CuV2Si2 (space group P4/mbm); HLE17; density of states within about 0.2 eV of the Fermi energy: 1.177 states/eV per atom